Simulation summary

- Heusler Co2MnSn, (331)-oriented surface: r2SCAN meta-GGA surface energy σ 1.96 J m⁻²
- cubic ScRu4Ga3 in No. 229, (310)-oriented surface: r2SCAN meta-GGA surface energy σ 2.16 J m⁻²